First-principles data

At the harmonic transition-state theory on RPBE//rev-vdW-DF2 level, SiH$_3$N(CH$_3$)$_2$(ads) → N(CH$_3$)$_2$(ads) + SiH$_3$(ads) on Si-terminated MoSi$_2$(112) (tetragonal phase) precovered with 6.5×10¹⁴ Br atoms/cm² (A = 1.24 nm²) (remark: the layer has a lower arrangement that the search missed; the barrier may be too high, as the path starts above the reactants' lowest state; the surface itself rearranges; may be too fast, as any rise to the separated fragments isn't counted) shows a log10 of the unblocked reaction probability per gas-surface encounter at 300 °C (no blocking by the layer) of -38.6. At the r²SCAN level, K diffusion by exchange with a vacancy in Ti$_3$SiC$_2$ (P6$_3$/mmc) (substitutional on the Si site, paired with V_Si) (remark: this method missed its lab check) shows an activation energy for diffusion with a frozen-in vacancy concentration of 0.92 eV. At the r²SCAN level, polar orthorhombic (Pca21) ZrO$_2$ with N on 1.56% of the anion sites and F on 1.56% of the anion sites (zero stress, Zr$_{32}$O$_{62}$NF supercell, homogeneous switching via Pbcm with O atoms crossing the cation planes) (remark: the same calculation in r2SCAN+rVV10 missed its lab check; real films switch at far lower fields) shows an ideal coercive field from the steepest point of the switching energy profile, forward of 14.8 MV/cm and an intrinsic coercive field from the maximum slope of the switching path, backward of 14.6 MV/cm. At the r2SCAN+rVV10 level, the etch step (*O)SiF3 + HF(g) + H2O(g) → *OH + H2O(g) + SiF4(g) (HF breaking the last Si-O back bond, with H2O as the proton's relay; once the site has reacted with 2 HF) on hydroxylated α-cristobalite SiO$_2$(101) surface with a single-silanol density of 4.9 OH/nm² (cell area 1.63 nm²) (remark: this method missed its lab check on barriers) shows an activation barrier from an intermediate of 0.86 eV, a transition-state energy vs. reactants at infinite separation of -0.53 eV, a reverse activation energy from an intermediate of 0.63 eV and an overall activation barrier including product desorption (maximum energy increase from any state to a subsequent one) of 1.28 eV. At the r2SCAN+rVV10 on rescaled r2SCAN geometries level, an interstitial P atom in TiN (Fm$\bar{3}$m) (P kicks out one N and occupies its site, P2 partial pressure of 1 bar, neglecting compound formation) (remark: not checked against measurements; the small cell strains the interstitial, raising its energy) shows a log10 of the equilibrium concentration of dissolved P in atoms per host atom at 100 °C of -104.6, a log10 of the equilibrium concentration of dissolved P in atoms per host atom at 400 °C of -59.9 and a log10 of the equilibrium concentration of dissolved P in atoms per host atom at 800 °C of -39.1. At the r2SCAN+rVV10 level, a neutral Te atom on Si's site in clean Si(001)-2×1 (2.36 nm² cell) (remark: this method missed its lab check; a structure isn't fully relaxed; may include the trapping of the dopant's carrier) shows an E$_{seg}$(9→2), negative = favourable of -1.41 eV and a segregation energy from the ninth to the sixth atomic layer, negative if favourable of -0.35 eV. According to r2SCAN+rVV10, the etch step *GaF2 + F2(g) → *GaF2-F + F (on 1 P), where F is shared with Ga (F2 splitting its F-F bond; once the site has reacted with 2 F2) on bare (110)-oriented GaP substrate (in-plane cell area of 1.25 nm²) (remark: the molecule first splits at other atoms; the saddle covers only a later part of the step; so low a frequency is only rough) has a TS imaginary frequency (lower bound) of 110 1/cm. According to PBEsol ΔSCF on r2SCAN+rVV10 geometries, a surface O atom (bonded to 2 H and Hf; donating an H bond to Cl; 0.1 Å above the adsorbate-free surface's top heavy atom) beside reacted GeCl4 (split into Cl3Ge (on Hf and O) and Cl (on Hf)) on ($\bar{1}$11)-oriented monoclinic HfO$_2$ after surface hydroxylation (2.3 × 10¹⁴ terminal and 2.3 × 10¹⁴ bridging OH groups/cm²) (0.76 nm⁻² coverage) (remark: its lab check passed, but had no case like this; other products may be lower) has a binding energy E$_b$ of the oxygen 1s level with respect to the vacuum level of the surface without adsorbates (calibrated to one measured line) of 538.69 eV and a XPS chemical shift of O 1s from the substrate component of 3.35 eV. At the r2SCAN+rVV10 level, initially bare rutile GeO2(110), after replacing 8.4 O per nm² by S (cell area 1.07 nm²) (remark: a rebuilt layer, which a real surface needn't reach; sensitive to the slab's thickness) shows a Bader charge state (average net charge) of newly added S attached to 2 Ge of -0.72 e and a mean S-Ge bond distance for added S coordinated to 2 Ge of 2.235 Å. According to r2SCAN+rVV10 + SOC, P_Mo in free-standing monolayer 2H-MoS$_2$ (remark: such values missed their lab check) has an ε(0/+1) − E$_v$ of 0.07 eV, an E$_c$ − ε(0/+1) of 1.66 eV, an ε(+1/0) − E$_{vac}$ of -6.06 eV, an ε(−1/0) − E$_v$ of 0.97 eV, an E$_c$ − ε(−1/0) of 0.76 eV and an ε(0/-1) − E$_{vac}$ of -5.16 eV. According to RPBE//r2SCAN+rVV10, the reaction Ni(C2H5)* + F* + C2H6(g) → Ni(C2H5)2* + HF(g) at a top Ni atom (originally bonded to 5 F) on NiF$_2$ (110) surface (cell area 1.20 nm²) (remark: not checked against measurements; electrons also move or pair) has a ΔE$_{rxn}$ for the ligand-uptake step of 2.37 eV. At the CCSD(T)//ωB97X-D3(BJ) level, the gas-phase protolysis HfH2(CH3O)2 + H2 → HfH3(CH3O) + CH3OH (remark: the same calculation in ωB97M-V missed its lab check on activation energies; the saddle lies below the separated products; its basis overbinds saddles with such heavy atoms, so the barrier is probably too low) shows an activation enthalpy at 298 K relative to the separated reactants on the singlet surface of 142.3 kJ/mol. According to TASK, an O dangling bond on an O with a single Si neighbor near the interface of amorphous SiO$_2$ on single-layer MoS$_2$ (0.7 Å into the a-SiO$_2$ from interface 2) (remark: one site in one model; shallow levels aren't counted; includes a wider rearrangement of the stack; the defect moves or rebonds away from this site) has an energetically favored charge state with E$_F$ at the top of the valence band of monolayer MoS$_2$ of 1 e and an energetically favored charge state for a Fermi energy at the bottom of the conduction band of single-layer MoS$_2$ of -1 e. According to r²SCAN, an interstitial C atom in TaN (P$\bar{6}$2m) (ground-state site, C displaces host N from its site, 5-fold Ta coordination, ejected N off the lattice) has a net Bader charge of carbon of -1.76 e and a V$_{Bader}$(C) of 10.8 Å3. According to r²SCAN, Hf migration by the interstitial mechanism in monoclinic ZrO2 (P21/c) (path: the lowest for long-range travel along one line, charge +2) (remark: a rival form or path lies close; not checked against measurements) has a slope of migration energy vs. tensile biaxial strain in the (001) plane of -55 meV/% and a strain coefficient of the migration energy under uniaxial tension along [100] of 62 meV/%. At the r²SCAN level, vanadium and nitrogen co-doped monoclinic ZrO$_2$ (P21/c) with cation-site and anion-site dopant fractions of 3.12% and 1.56% respectively (zero external stress, random alloy modelled by one Zr$_{31}$VO$_{63}$N SQS) (remark: not checked against measurements) shows a shortest lattice parameter of the pseudocubic cell of 5.150 Å, a middle pseudocubic lattice parameter of 5.210 Å and a largest of the three pseudocubic cell lengths of 5.330 Å.